formula, case, theory, remark, result
"Si(100)-(2×1), with one F on each dimer atom", surface F atom (bonded to Si; level with the surface's top heavy atom; one of 8 alike), r2SCAN ΔSCF on r2SCAN+rVV10 geometries, -, "F 1s binding energy (referenced to the vacuum level, calibrated to one measured line) 691.65 eV"
hydroxylated (-111) surface of monoclinic HfO₂ with 2.3 terminal and 2.3 bridging OH groups per nm², "F atom (bonded to S, and to Hf of the surface) of intact adsorbed SF6, coverage 0.76 × 10¹⁴ cm⁻²", PBEsol ΔSCF on r2SCAN+rVV10 geometries, "its lab check passed, but had no case like this; less sure, as electrons probably drifted into a level that the hole pulls down", "F 1s core ionization energy (relative to the vacuum level of the surface with no adsorbate, calibrated using one experimental peak) 693.64 eV"
amorphous Al2O3 with 7.2 F per nm², "surface F atom (bonded to 2 Al; 0.1 Å above the adsorbate-free surface's top heavy atom) beside intact adsorbed TaCl5, coverage 0.90 per nm²", PBEsol ΔSCF on r2SCAN+rVV10 geometries, "its lab check passed, but had no case like this; one small patch, and a learned potential made the glass; the surface is metastable, as it has a lower form; a bond of the surface opens", "F 1s core ionization energy (relative to the vacuum level of the surface with no adsorbate, calibrated using one experimental peak) 692.81 eV"
"dehydrated a-SiO₂ surface carrying free OH groups (1.4 per nm²) alongside strained, exposed Si atoms", "F atom (in F5W; bonded to W; one of 5 alike) of reacted WF6 (split into F5W (on O) and F (on Si)), coverage 0.69 × 10¹⁴ cm⁻²", HSE06 ΔSCF on r2SCAN+rVV10 geometries, "its lab check passed, but had no case like this; one small patch, and a learned potential made the glass; the surface is metastable, as it has a lower form; other products may be lower; less sure, as electrons probably drifted into a level that the hole pulls down", "F 1s core ionization energy (relative to the vacuum level of the surface with no adsorbate, calibrated using one experimental peak) 692.09 eV"
Ru(0001) slab with an ordered (2×2) overlayer of O adatoms in threefold hcp positions (¼ monolayer), "F atom (in C4F5; bonded to C; F-C 1.31 Å) of reacted hexafluorobutadiene (split into F (on Ru) and C4F5 (on O and Ru)), coverage 0.99 × 10¹⁴ cm⁻²", PBEsol ΔSCF on r2SCAN+rVV10 geometries, "its lab check passed, but had no case like this; other products may be lower", "F 1s core-level binding energy (CLBE, Fermi-level reference, aligned to one measured peak) 686.71 eV"